Crystal	Symmetry	Case	Method	Nuclear quadrupole coupling constant (NQCC) of gallium-69 [MHz]	Integrated spin magnetization in the atom's Voronoi volume [electrons]
wurtzite gallium(III) nitride	P6_3mc	iron–sulfur defect pair (FeGa–SN), charge 0, spin 2, about Cs symmetry, nucleus: Ga with 4 N at 1.92 to 1.97 Å, 2.88 Å from the atom with the most spin, mean of 2 alike	PBEsol on HSE06 geometries	4.57	0.008